Simulation summary

compound	space group	case	functional	remark	result
(0001) surface of ruthenium carrying 8.9 F per nm² on the terrace	-	etch step *RuOF2 + *F → RuOF3(g) (the Ru is an adatom, and takes F from the terrace), 1.01 nm² surface cell	r²SCAN+rVV10	not checked against measurements	activation barrier 0.31 eV; reverse barrier (from the adsorbed products) 0.86 eV
beta-Si$_{3}$N$_{4}$	-	substitutional Ta impurity at the Si site, charge-state-specific ground-state geometry	DD-r²SCAN	the spin is unsure; not checked against measurements	lowest principal value of the elastic dipole (positive if it expands the crystal) (charge -1, Fermi level at the valence band top) 10.0 eV; middle principal value of the elastic dipole (positive if it expands the crystal) (charge -1, Fermi level at the valence band top) 23.7 eV; highest principal value of the elastic dipole (positive if it expands the crystal) (charge -1, Fermi level at the valence band top) 24.6 eV
interstitial H near the interface of amorphous HfO2 on amorphous SiO2	-	0.4 Å into the amorphous SiO2 from interface 2, bonded to 1 O at charge +1, bonded to 1 Si at charge -1	hybrid DFT (HSE06)	one site in one model; not converged with the cell's size; its depth differs with its charge; this method missed its lab check	transition level above valence band of amorphous HfO2 (+1/-1) 3.70 eV; transition level below conduction band of amorphous HfO2 (+1/-1) 1.86 eV; transition level above valence band of amorphous SiO2 (+1/-1) 4.16 eV; transition level below conduction band of amorphous SiO2 (+1/-1) 3.31 eV
amorphous Si$_{30}$B$_{8}$O$_{72}$ (borosilicate glass, 4 B : 15 Si)	-	reaction B-O + H2O → B-OH + H-O of one molecule with one B-O bond, in the pre-reaction complex at a representative 1.36 Å B–O bond, attacked B coordinated by 3 O, leaving O by 1 B and 1 Si at 150° to the bond	r²SCAN+rVV10	the glass is a bond-switching model	Bader charge of the attacked B 2.46 e; Bader charge of the leaving O -1.64 e; Bader charge of the molecule's O -1.31 e; Bader charge of the transferred H 0.66 e
gaseous RhH(CO)2⁺	-	doublet, cation of: dicarbonylhydridorhodium	ωB97X-D3(BJ)	-	zero-point energy 0.637 eV; lowest harmonic wavenumber 84 cm-1; highest harmonic wavenumber 2340 cm-1
gas-phase dissociative attachment (e + RuCl(OH) → OH⁻ + RuCl)	-	-	r²SCAN-D4//ωB97X-D3(BJ)	not checked against measurements	thermochemical threshold energy at 0 K 2.35 eV
a (001) superlattice of rutile TiO2 and ZrO2	-	1 and 3 cation planes in turn, stress-free, space group Cmmm, the ideal rutile cell's axes a ≤ b, single domain at 0 K and fixed strain	r²SCAN+rVV10 with PBEsol's Born charges and ε∞	this method missed its lab check; undoped rutile TiO2 comes out much too soft	permittivity between fields of ±1 MV/cm (normal to the layers) 76.3; polarization induced by 1 MV/cm (normal to the layers) 6.67 μC/cm²; energy density stored at 1 MV/cm (normal to the layers) 3.26 J/cm³
substrate-free film of 10 cation planes cut parallel to (110) from a halite-type MgO crystal (Fm-3m)	-	2 by 2 cell, each surface having taken up 1 NH$_{3}$ for every 50 Å²	r²SCAN+rVV10	not checked against measurements	surface stress along the cell's 5.92 Å edge (positive if tensile) -3.57 N/m; surface stress perpendicular to the cell's 5.92 Å edge (positive if tensile) 2.20 N/m; magnitude of the shear surface stress along the cell's 5.92 Å edge 0.13 N/m
AlN(0001) slab with its topmost Al atoms present as 75% Al–OH and 25% Al–H$_{2}$O	-	band of the O-H stretch of hydrogen-bonded OH2 bonded to Al (the 4th highest in wavenumber of 6 such; one mode per cell), cell area 1.0 nm²	rev-vdW-DF2	the slab has an unscreened polarization field	mean length of the stretching bonds 1.034 Å
amorphous SiO$_{2}$ bearing 4.1 OH groups per square nanometer	-	N atom (in a molecule with no bond to the surface; bonded to 2 C and Hf; one of 3 alike) of intact adsorbed HfCp(NMe2)3, coverage = 0.69/nm2	PBEsol ΔSCF on r²SCAN+rVV10 geometries	its lab check passed, but had no case like this; one small patch, and a learned potential made the glass; the surface is metastable, as it has a lower form; at best metastable, as a reacted form is lower	core-level N 1s binding energy (from the vacuum level of the adsorbate-free surface, calibrated to one measured line) 403.60 eV
an isolated pair of neutral Kr and Pd atoms	-	lowest electronic state found	scalar-relativistic r²SCAN	-	highest occupied orbital energy (2.2 Å apart) -4.55 eV; highest occupied orbital energy (2.4 Å apart) -4.27 eV
hexagonal La$_{2}$O$_{3}$	#164	O monovacancy adjacent to interstitial H, charge-state-specific ground-state geometry	hybrid DFT (HSE06)	an unsure charge correction; not checked against measurements	relaxation volume (charge -3, Fermi level at the valence band top) 12.4 Å³; relaxation volume (charge -3, Fermi level at the conduction band bottom) 9.9 Å³